Calculated properties

## AgAcPH [P4/nmm]
SevenNet-0 (machine-learned potential) results
atomic volume: 18.8 Å³ per atom

## AuMg5 [P-62m]
HISS+SOC results
atomic volume: 20.0 Å³ per atom

## W2InGaO8 [Imm2]
HSE06 results
atomic volume: 11.3 Å³ per atom

## TiIrCu [Cmcm], P = 7.5 GPa
r²SCAN results
atomic volume: 13.5 Å³ per atom

## Sb3S2 [R-3m]
PBEsol results
atomic volume: 24.9 Å³ per atom

## SrRhSi6 [P4/mmm]
WC results
atomic volume: 17.1 Å³ per atom

## MgHg2Zn2Se5 [Imm2]
HSE06 results
atomic volume: 26.2 Å³ per atom

## TaNbWC2 [P2/m]
PBEsol results
atomic volume: 12.2 Å³ per atom